Computed values

| crystal | symmetry | case | method | remark | result |
|---|---|---|---|---|---|
| adsorbed Al(CH<sub>3</sub>CH(CH<sub>2</sub>)CH<sub>3</sub>)I2 on the Al-terminated (110) facet of Al<sub>3</sub>Ti | - | - | optB88-vdW//rev-vdW-DF2 | the same calculation in rev-vdW-DF2 missed its lab check on binding energies; an adsorbate has partly split; some starts fell apart, so it may be short-lived | Gibbs free energy change on adsorption (harmonic) at 200 °C and 10 Pa -0.74 eV; Gibbs free energy change on adsorption (harmonic) at 300 °C and 10 Pa -0.46 eV; Gibbs free energy change on adsorption (harmonic) at 400 °C and 10 Pa -0.17 eV |
| wurtzite AlN with Zr on 18.8% of the cation sites and compensating vacancies on 6.25% of the cation sites | - | stress-free, one quasi-random Al36Zr9N48 cell | r²SCAN | the same calculation in r2SCAN+rVV10 missed its lab check | electronic dielectric constant in the basal plane 4.95; optical dielectric constant along the c-axis 5.17 |
| α-quartz SiO<sub>2</sub> | - | carbon–hydrogen complex (C<sub>O</sub>–H<sub>i</sub>), charge 0, spin 1/2, about C1 symmetry, nucleus: O with 2 Si at 1.61 to 1.62 Å, 2.85 Å from the atom with the most spin | r2SCAN on HSE06 geometries | - | nuclear quadrupole coupling constant of ¹⁷O -4.92 MHz; atomic spin population (Voronoi partitioning) 0.022 electrons |
| bare (111)-oriented copper surface | - | ordered monolayer of the carboxylic acid C5H10O2 (R-COOH → RCOO* + ½ H2, R = butyl), 5.21 molecules per nm², 2 per cell | rev-vdW-DF2 | this kind of calculation missed its lab check; such changes were mostly too negative | WF shift vs. uncoated substrate -1.06 eV |
| rutile-structured TiO<sub>2</sub> with Ti-site Sn substitution (1 in 8 f.u.) | - | (101) film clamped to the lattice of IrO2, space group P-1, the ideal rutile cell's axes | GGA-PBEsol | not checked against measurements; for one orientation of the dopants | a 4.647 Å; cell parameter along the b axis 4.472 Å; lattice parameter c 2.989 Å; cell volume per formula unit 31.05 Å3; maximum deviation of the cell angles from 90° 1.2 deg |
| SiCl<sub>2</sub>N(CH<sub>3</sub>)<sub>2</sub>_ads → SiClN(CH<sub>3</sub>)<sub>2</sub>_ads + Cl_ads on silicon-terminated NiSi<sub>2</sub>(111) | - | - | optB88-vdW//rev-vdW-DF2 | not checked against measurements | Δ<sub>r</sub>E for separately adsorbed species -0.24 eV |
| a 4-atom In cluster on monolayer MoS2 | - | lowest form found, unreacted with the surface | HSE06+D3(BJ)//r2SCAN+rVV10 | the same calculation in r2SCAN+rVV10 missed its lab check; a larger cell may hold a lower, longer shape; the program warned about an electronic state | energy per atom to break the cluster up completely into isolated adatoms on the surface 0.26 eV |
| V_O at the 180° (100) domain wall in orthorhombic Pca2_1 HfO<sub>2</sub> | - | with the tetragonal pattern reversed and the polar layers in register, charge 0, defect at (0.25, 0.75, 0.25) of the non-polar parent's cell, 3-fold O site, one defect per 51 Å² of wall | HSE06 on r2SCAN+rVV10 geometries | not checked against measurements | absolute difference in defect energy between the two domains 0.001 eV |
| amorphous InGaZnO<sub>4</sub> (a-InGaZnO<sub>4</sub>) | - | Zn atom (bonded to 4 O; 3.83 Å from the defect) at an O vacancy (charge +2; the missing O was bonded to 2 In and 1 Ga; nearest metals Ga at 2.4 Å, In at 2.5 Å, In at 2.5 Å, Ga at 3.0 Å and Zn at 3.1 Å) | LAK on r2SCAN geometries | such values missed their lab check; a learned potential made the glass | ⁶⁷Zn C_Q 29.2 MHz |
| monoclinic polymorph of Hf<sub>0.5</sub>Zr<sub>0.5</sub>O<sub>2</sub> (space group P21/c) | - | clamped to the polar phase's (111) plane at -1% biaxial strain, in its own lowest orientation, one quasi-random Hf16Zr16O64 cell | r2SCAN+rVV10 | not checked against measurements; the monoclinic phase is strongly distorted | energy relative to the polar orthorhombic Pca2_1 film 31.8 meV per formula unit |
| reaction 3 MoO2F2(g) + 2 CH3CH2I(g) → Mo(s) + 2 MoOF3(g) + 4 CO(g) + 5 H2(g) + 2 I(g) | - | - | ωB97M-V with measured sublimation enthalpies | this method missed its lab check | reaction enthalpy ΔH at T = 298 K 7.32 eV |
| the reaction CH3C(CH)(CH3)NH2* → CH3C(C)(CH3)NH2* + H* on Ru(0001) | - | - | rev-vdW-DF2 | this method missed its lab check | E<sub>TS</sub> − E<sub>IS</sub>, with the adsorbed reactant as initial state 0.24 eV |
| bare, unpassivated (110) RuAl | - | Cl atom (bonded to Ta) of intact adsorbed TaCl5, coverage 1.00 per nm² | RPBE ΔSCF on r2SCAN+rVV10 geometries | its lab check passed, but had no case like this; at best metastable, as a reacted form is lower; a charge-transfer final state, so the main line may lie higher | Cl 2p3/2 XPS peak position on a Fermi-referenced binding-energy scale calibrated with one measured line 197.70 eV |
| bare C54-TiSi2(001) | - | reaction [C4H7O]* + Ru(tmm)(CO)3 → [C4H7O]Ru(tmm)(CO)2* + CO (Ru(tmm)(CO)3 = tricarbonyl(trimethylenemethane)ruthenium) at a full inhibitor layer of butanal (bound by butanal → C4H7O* + H*; 3.8 per nm²), 1.57 nm² cell, gas at 10 Pa | transition-state theory on r2SCAN+rVV10 | not checked against measurements; from a constrained structure, not a true saddle; the constraint may raise the top; the slab has a lower form; with estimated vibrations | log10(r<sub>net</sub> / s⁻¹) per site at 150 °C, competing reactions neglected -23.5; log10(r<sub>net</sub> / s⁻¹) per site at 250 °C, competing reactions neglected -19.4; log10(r<sub>net</sub> / s⁻¹) per site at 350 °C, competing reactions neglected -16.6 |
| CuAu3 | Pm-3m | (110) top surface, current in that plane and perpendicular to [001], single crystal with fully diffuse surfaces | r2SCAN + a Boltzmann size-effect model | not checked against measurements; its bulk resistivity comes from a calculation that missed its lab check | resistivity at 295 K for a film thickness of 5 nm 16.8 μΩ·cm; resistivity at 295 K for a film thickness of 10 nm 11.0 μΩ·cm; resistivity at 295 K for a film thickness of 20 nm 7.88 μΩ·cm |
| NH-terminated TiN(111) (a full NH monolayer on the sites of the next N layer) | - | aniline adsorbed, 0.93 nm² cell | RPBE//r2SCAN+rVV10 | not checked against measurements | E<sub>ads</sub> of the molecule (negative = bound) 0.32 eV |
| β-Si<sub>3</sub>N<sub>4</sub>(0001) terminated by 6.0 NH<sub>2</sub> and 6.0 NH per nm², after substitution of 6.0 NH<sub>2</sub> per nm² by Br | - | removal of one surface atom as SiBr4(g), 1.50 nm² cell | RPBE//r2SCAN+rVV10 | not checked against measurements; an upper bound | removal energy at the easiest site found, with any ligands taken from the surface 5.08 eV |
| wurtzite AlN with Ca on 16.7% of the cation sites and Hf on 16.7% of the cation sites | - | (0001) film at -2% biaxial strain, one quasi-random Al32Ca8Hf8N48 cell | r²SCAN | not checked against measurements | clamped static relative permittivity perpendicular to the c axis 9.53; static dielectric tensor component ε<sub>33</sub> at fixed strain 11.79 |
| the reaction RhH* + H* → Rh* + H2* on Al/Rh-terminated RhAl(110) | - | - | RPBE//rev-vdW-DF2 | this method puts whole depositions too far uphill | Δ<sub>r</sub>E for separately adsorbed species 0.42 eV |
| interstitial H near the interface of HfO2 on In-terminated InP(001) | - | 0.1 Å into the amorphous HfO2 from interface 2, the lower cation-terminated (001) face of InP against HfO2, bonded to 1 O at charge +1, bonded to 1 O at charge -1 | TASK | one site in one model; includes a wider rearrangement of the stack; the H stays a proton, with its electrons on the stack's own atoms; the same calculation in HSE06 missed its lab check | thermodynamic charge transition level ε(+1/-1) referenced to the InP valence band maximum 1.37 eV |
| sigma-5 (210)[001] symmetric tilt grain boundary in fcc Rh with Sn impurity | - | one solute atom per 0.81 nm² | RPBE | the same calculation in r2SCAN missed its lab check | E<sub>seg</sub> at the most favorable segregation site, relative to a substitutional site in bulk Rh (negative if bound) -0.59 eV |
| tetragonal (P42/nmc) ZrO2 with N on 1.56% of the anion sites and F on 1.56% of the anion sites | - | stress-free, Zr32O62NF cell | DFT-LDA | not checked against measurements | minimum pseudocubic lattice parameter 5.036 Å; b<sub>pc</sub> (a<sub>pc</sub> ≤ b<sub>pc</sub> ≤ c<sub>pc</sub>) 5.036 Å; max(a<sub>pc</sub>, b<sub>pc</sub>, c<sub>pc</sub>) 5.113 Å |
| Si-O bond breaking by HF(aq) in SiO<sub>2</sub> modeled as a Si(OH)<sub>3</sub>-OSiH<sub>3</sub> cluster | - | 3 further explicit waters, etchant at 1 mol/L, associative path | r2SCAN-D4/SMD//B3LYP-D4 | this method missed its lab check | ΔG of the reactant complex vs. separated reactants (25 °C) 10.9 kJ/mol; ΔG‡(TS1) relative to separated reactants (Si–F formation + 2 H transfers, 25 °C) 49.1 kJ/mol; Gibbs energy change from the separated reactants to the first intermediate (adduct) at 25 °C 26.3 kJ/mol; ΔG(IM2) relative to isolated reactants (adduct, T = 25 °C) 38.9 kJ/mol; relative free energy of the product complex (PC) at 25 °C, with the sum of the isolated reactants set to zero 8.6 kJ/mol |
| polar orthorhombic (Pca21) HfO2 with La on 6.25% of the cation sites and F on 3.12% of the anion sites | - | stress-free, one quasi-random Hf30La2O62F2 cell | r²SCAN | not checked against measurements | Hill bulk modulus, B<sub>H</sub> 205 GPa; Hill-averaged shear modulus 104 GPa |